{"compound": "aphthitalite (K3NaS2O8)", "system": "-1.2% (10-10) biaxial strain", "method": "GGA-PBEsol", "frequency of the lowest Γ-point optical mode (negative values denote imaginary frequencies) [cm-1]": 40.58, "direction-averaged optical dielectric constant": 2.389, "isotropically averaged refractive index n(λ → ∞)": 1.546, "measured": "unstrained K3NaS2O8 (aphthitalite, P-3m1): refractive index 1.498 (at 589 nm, along c)"}